{"compound": "substitutional Sb on Si sites at the (113) twin boundary of C54-TiSi2", "system": "Γ = 1/0.72 atoms/nm², orthorhombic axes labelled so that a < b < c", "method": "r2SCAN", "remark": "not checked against measurements", "lowest segregation energy, referenced to a substitutional site in bulk TiSi2 (negative values favour segregation) [eV]": -0.84}